First-principles data

With GGA-PBEsol, we obtain for the band of the bend of NH bonded to two Si (the higher in wavenumber of 2 such; one mode per cell) at the reacting site after the step Ru(chd)(CO)3 → Ru(chd)(CO)2* + CO (chd = 1,3-cyclohexadiene) on NH₂/NH-terminated β-Si₃N₄(0001) (6.0 NH₂ nm⁻², 6.0 NH nm⁻²) (1.5 nm² per periodic cell) (remark: not checked against measurements; the product may have lower forms) an infrared intensity per cell for polarization perpendicular to the surface of 8.1 km/mol.
With GGA-PBEsol, we obtain for the band of the antisymmetric C-H stretch of CH3 bonded to Ga (4 modes per cell) at the reacting site after the step Hf-O-H* + GaMe3 → Hf-O-GaMe2* + CH4 (earlier: HfCl4 binds at O-H and loses Cl as HCl, then H2O replaces the grafted group's Cl with OH, releasing HCl (three times)) on α-cristobalite SiO₂(101) slab bearing 4.9 single silanols (≡Si-OH) per square nanometer of surface (1.6 nm² per periodic cell) (remark: not checked against measurements; the product may have lower forms; rough, from few k-points) an IR intensity per cell summed over both in-plane directions of 23 km/mol.
Calculations on the band of the antisymmetric deformation of CH3 bonded to Sn (6 modes per cell) at the reacting site before the step O-SnMe3* + H2O → O-SnMe2(OH)* + CH4 (earlier: SnMe4 binds at O-H and loses Me as CH4) on InGaZnO₄ (amorphous, surface OH: 6.9 nm⁻²) (1.2 nm² per periodic cell) with rev-vdW-DF2 (remark: not checked against measurements; one small patch, and a learned potential made the glass) yield an infrared intensity per cell for polarization perpendicular to the surface of 7.2 km/mol.
Calculations on the band of the rock of SiH3 bonded to Si (2 modes per cell) at the reacting site after the step Si2H6(g) → Si2H5* + H* (at two bonded surface atoms (bare Ge and bare Ge)) on otherwise H-saturated Ge(110) surface (1.4 nm² per periodic cell) with r²SCAN+rVV10 (remark: not checked against measurements; the product may have lower forms) yield an infrared intensity per cell for polarization perpendicular to the surface of 11 km/mol.
Calculations on the band of the C-H stretch of CH3 bonded to N (the higher in wavenumber of 2 such; 2 modes per cell) at the reacting site before the step NMe2* + H* → HNMe2 (earlier: HNMe2 dissociates at a bond to H) on Ru(0001) with no preadsorbed species (1.0 nm² per periodic cell) with GGA-PBEsol (remark: not checked against measurements) yield an infrared intensity per cell for polarization perpendicular to the surface of 36 km/mol.
With GGA-PBEsol, we obtain for the band of the antisymmetric deformation of CH3 bonded to Si (2 modes per cell) at the reacting site after the step SiMe3(NMe2) → SiMe3* + NMe2* on W(110) with no preadsorbed species (1.1 nm² per periodic cell) (remark: not checked against measurements; the product may have lower forms) an infrared intensity per cell for polarization perpendicular to the surface of 0.3 km/mol.
Calculations on the band of the Al-O stretch of OH bonded to Al and Hf (one mode per cell) at the reacting site after the step O-H* + Hf(NMe2)4 → O-Hf(NMe2)3* + HNMe2 on AlN(101̄0) passivated with one OH group on every outermost Al and one H atom on every outermost N (0.9 nm² per periodic cell) with GGA-PBEsol (remark: not checked against measurements; the product may have lower forms; rough, from few k-points) yield an IR intensity per cell summed over both in-plane directions of 33 km/mol.
Calculations on the band of the Si-Cl stretch of Cl bonded to Si (mixed with the skeletal bend at Si bonded to three Cl and two O; one mode per cell) at the reacting site after the step O-H* + SiCl4 → O-SiCl3* + HCl on hydroxylated monoclinic HfO₂(1̄11) with terminal and bridging OH densities of 2.3 and 2.3 nm⁻² respectively (1.3 nm² per periodic cell) with rev-vdW-DF2 (remark: not checked against measurements; the product may have lower forms) yield an infrared intensity per cell for polarization perpendicular to the surface of 24 km/mol.
With r²SCAN+rVV10, we obtain for the band of the Si-H stretch of SiH bonded to three Si (2 modes per cell) beside the reacting site before the step PH3(g) → PH2* + H* (at two bonded surface atoms (bare Si and bare Si)) on otherwise H-saturated Si(110) surface (1.3 nm² per periodic cell) (remark: not checked against measurements) an infrared intensity per cell for polarization perpendicular to the surface of 21 km/mol.
Calculations on the band of the symmetric C-H stretch of CH3 bonded to Si (3 modes per cell) at the reacting site after the step O-H* + SiMe3(NMe2) → O-SiMe3* + HNMe2 on hydroxylated α-Al₂O₃(11̄02) surface with 4.1 terminal and 4.1 bridging OH groups per nm² (1.2 nm² per periodic cell) with r²SCAN+rVV10 (remark: not checked against measurements; the product may have lower forms) yield an infrared intensity per cell for polarization perpendicular to the surface of 8.0 km/mol.
With r²SCAN+rVV10, we obtain for the band of the S-C stretch of CH2 bonded to C and S (one mode per cell) at the reacting site after the step EtSH → SEt* + H* (EtSH dissociates at a bond to H) on bare Mo(110) (1.1 nm² cell) (remark: not checked against measurements; the product may have lower forms) an infrared intensity per cell for polarization perpendicular to the surface of 0.4 km/mol.
With rev-vdW-DF2, we obtain for the band of the symmetric C-H stretch of CH3 bonded to Si (3 modes per cell) at the reacting site after the step O-H* + SiMe3(NMe2) → O-SiMe3* + HNMe2 on TiN(111) with the next N layer sites fully taken by O and one third of the O capped with H (0.9 nm² per periodic cell) (remark: not checked against measurements; an idealized termination; the product may have lower forms) an infrared intensity per cell for polarization perpendicular to the surface of 25 km/mol.
Calculations on the band of the wag of SH2 bonded to Zn (mixed with the rock of SH2 bonded to Zn; the lower in wavenumber of 2 such; 2 modes per cell) at the reacting site before the step S-H* + HfCl4 → S-HfCl3* + HCl on zincblende ZnS(110) surface with one H₂S adsorbed per surface Zn atom and 1/3 of the molecules dissociated to SH + H (1.2 nm² per periodic cell) with GGA-PBEsol (remark: not checked against measurements; rough, from few k-points) yield an IR intensity per cell summed over both in-plane directions of 52 km/mol.